With HSE, we obtain for the (V_O + C_O) complex in monoclinic hafnium oxide (on the O site with 4 Hf neighbours at a mean 2.20 Å and the O site with 3 Hf neighbours at a mean 2.08 Å, net spin 1 μB at charge -1 and 0 μB at charge -2, in a metastable form at charge -2) (remark: such values missed their lab check) a Franck–Condon shift dFC in charge state -1, from the geometry of charge state -2 of 0.99 eV, an electron–phonon coupling strength (Huang–Rhys factor) in charge state -1, from the geometry of charge state -2 of 34, an effective mode energy in charge state -1, one-dimensional -1/-2 configuration coordinate of 23 meV, a Franck–Condon shift dFC in charge state -2, from the geometry of charge state -1 of 0.90 eV, an electron–phonon coupling strength (Huang–Rhys factor) in charge state -2, from the geometry of charge state -1 of 31 and an effective mode energy in charge state -2, one-dimensional -1/-2 configuration coordinate of 22 meV.
Calculations on one Kr atom in a-Sc₂O₃ (at one cell's lowest site, centred 0.98 Å from the nearest atom of the undisturbed glass, closest contact Kr to O 2.66 Å) with r2SCAN+rVV10 (remark: not checked against measurements; a learned potential made the glass; bonds of the glass change) yield a dissolution energy (referenced to the free gas, negative if favorable) of 2.66 eV and a solution-energy zero-point correction ΔE_ZPE of 0.03 eV.
With r2SCAN+rVV10, we obtain for the reaction O-H* + Si(OMe)4 → O-Si(OMe)3* + MeOH (first ligand exchange) on hydroxylated α-Al₂O₃(0001) with 15.3 bridging OH per nm² (1.37 nm² cell) (remark: not checked against measurements) an energy of adsorption of the unreacted species (exothermic taken as negative) of -0.87 eV, a final-state energy with the by-product desorbed, referenced to the isolated reactants of -0.48 eV, a reaction energy ΔE at the best site sampled, with reactants and products at infinite separation of -0.65 eV, a pre-desorption reaction energy E_rxn (vs. separated reactants) of -1.23 eV and an E_des of the gas-phase product of 0.75 eV.
With r2SCAN+rVV10, we obtain for the reaction Hf-O + H2 → Hf-H + H-O of one molecule with one Hf-O bond in amorphous Hf2Si2O5N2 (mean over 3 typical bonds) (remark: this method missed its lab check on reaction energies; a learned potential made the glass; the search is unsure in glasses with a metal; at some sites the attacked bond doesn't fully break; at some sites the search may have missed a lower form) a ΔEr with respect to the isolated gas molecule and the empty glass host (exothermic if < 0) of 1.74 eV.
Calculations on the Ir_Ti defect in antiferrodistortive strontium titanate (charge 0, spin 1/2, about C1 symmetry, nucleus: O with 2 Ti at 1.89 to 2.03 Å and 2 Sr at 2.67 to 2.69 Å, 4.26 Å from the atom with the most spin) with HSE (remark: some of the distortion may be the host's own) yield a smallest-magnitude principal value of the ¹⁷O hyperfine tensor of 0.10 MHz, an intermediate-magnitude principal value of the ¹⁷O hyperfine tensor of 0.11 MHz, an oxygen-17 hyperfine interaction tensor eigenvalue farthest from zero of -3.62 MHz and a core-polarization contribution to the ¹⁷O isotropic hyperfine coupling constant of 0.94 MHz.
With transition-state theory on r2SCAN+rVV10 with PBEsol's prefactor, we obtain for a single Zr adatom on Pd(111) (remark: this method missed its lab check on barriers; the program warned about an electronic state; the slab's magnetism may be an artefact) a hopping rate per path in the easiest direction at 25 °C of 2.7e+10 s⁻¹ and a hopping rate per path in the easiest direction at 100 °C of 6.9e+10 s⁻¹.
With r²SCAN, we obtain for InAs (indium arsenide) (space group F4̄3m) (in uniaxial strain normal to (111), lateral lattice held) a true stress at 1.2% elongation of 1.27 GPa, a true stress at 3% elongation of 3.09 GPa, a true stress at 6% elongation of 5.72 GPa, a true stress at 9% elongation of 7.85 GPa, a true stress at 12% elongation of 9.35 GPa and a true stress at 15% elongation of 9.99 GPa.
Calculations on an In atom (in C2H6In; bonded to 2 C, and to 2 O of the surface) of the adsorbed product of the step O-H* + InMe3 → O-InMe2* + CH4 on (111) facet of In₂O₃ in the bixbyite structure, hydroxylated to 3.4 bridging OH per nm² (coverage 0.56 per nm²) with PBEsol ΔSCF on r2SCAN+rVV10 geometries (remark: not checked against measurements; the product may have lower forms) yield an In 3d5/2 binding energy shift relative to In bonded to 3 C in gas-phase trimethylindium of -1.77 eV.
Calculations on an O atom (bonded to 2 Ga and 1 Zn; 2.91 Å from the defect) at an O vacancy (charge +2; the missing O was bonded to 3 Ga; nearest metals Ga at 1.8 Å, Ga at 2.2 Å, Ga at 2.5 Å, Zn at 2.9 Å and Zn at 3.8 Å) in a-Ga-Zn-O (cation ratio Ga:Zn = 1:1) with HSE06 on r2SCAN geometries (remark: such values missed their lab check; a learned potential made the glass; includes a lasting rearrangement of the glass) yield a nuclear quadrupole coupling constant C_Q of ¹⁷O of 3.75 MHz.
Calculations on cleavage along a (100) plane doped with Ga at Cu sites in Cu (copper) (space group Fm3̄m) (3.92 Ga per nm² or 1 per 4 primitive cells of the plane, neutral cell, cut between atomic planes 1.79 Å apart) with PBEsol on rescaled r2SCAN geometries (remark: not checked against measurements) yield an energy per unit cross-sectional area to cleave into two relaxed surfaces of 3.37 J/m^2.
With PBEsol on rescaled RPBE geometries, we obtain for one sulfur atom captured by a single vacancy in Co (cobalt) (space group Fm3̄m) (ferromagnetic) (remark: not checked against measurements; it has a very soft mode at the vacancy, so its vibrations are rough) a log10 of the vacancy-to-host-atom ratio at which half of the sulfur is trapped at 100 °C of -47.4, a log10 of the vacancy-to-host-atom ratio at which half of the sulfur is trapped at 400 °C of -27.5 and a log10 of the vacancy-to-host-atom ratio at which half of the sulfur is trapped at 800 °C of -18.2.
With r2SCAN+rVV10, we obtain for vanadium on Ti's site in free-standing monolayer TiS3 (remark: not checked against measurements) a formation energy when neutral (from bcc V and hcp Ti) of 1.45 eV.
Calculations on interstitial O (charge +1; spin moment 1 μB; 2.2 Å into the amorphous Al2O3 from the interface; nearest its centre are O at 0.0 Å, O at 1.3 Å and Al at 2.0 Å) in a stack of amorphous Al2O3 on amorphous InGa3Zn2O8 with PBEsol on HSE06 geometries (remark: atoms' shifts narrowly missed their lab check; one small model of the interface; includes a wider rearrangement of the stack) yield an initial-state O 1s BE with the defect minus that without it, for one atom 1.3 Å from the defect center of 3.85 eV, an initial-state Al 2p BE with the defect minus that without it, for one atom 2.0 Å from the defect center of 0.14 eV, an initial-state O 1s BE with the defect minus that without it, for one atom 2.5 Å from the defect center of -0.16 eV, a defect-induced O 1s BE shift without final-state effects (one atom 2.6 Å from the defect center, lower signed value of the 2 site types there) of -0.02 eV, a defect-induced ΔEB(O 1s) (initial state, one atom 2.6 Å from the defect center, higher of 2 distinct values there) of 0.42 eV and an initial-state Al 2p BE with the defect minus that without it, for one atom 2.6 Å from the defect center of 0.55 eV.
Calculations on a single Sn adatom on clean tetragonal W₂N(001) (β-Mo₂N structure) with RPBE (remark: the same calculation in r2SCAN+rVV10 missed its lab check on barriers; the surface is metastable, as it has a lower form) yield a lowest hopping diffusion barrier of 1.151 eV.
Calculations on rock-salt Al₀.₇₅Sc₀.₂₅N co-doped with 4.17 at.% Ca and 4.17 at.% Si (cation basis) (stress-free, one quasi-random Al32Sc12Si2Ca2N48 cell) with r2SCAN+rVV10 yield a mean net Bader charge of Al of 2.52 e, a mean net Bader charge of Sc of 1.89 e, a mean net Bader charge of Ca of 1.36 e, a mean net Bader charge of Si of 3.08 e and a mean net Bader charge of N of -2.34 e.
With ωB97M-V//ωB97X-D3(BJ), we obtain for gaseous CoEt(CO)4 (name: tetracarbonyl(ethyl)cobalt) a C 2p AO contribution to the excess-electron MO (rearranged anion) of 43 %, an O 2p AO contribution to the excess-electron MO (rearranged anion) of 22 %, a Co 3d AO contribution to the excess-electron MO (rearranged anion) of 14 %, a C 2s AO contribution to the excess-electron MO (rearranged anion) of 10 %, an attached-electron orbital fraction outside the space of occupied free-atom shells at the rearranged anion geometry of 7 % and a ⟨r²⟩^(1/2) of the extra electron's orbital in the rearranged anion of 2.2 Å.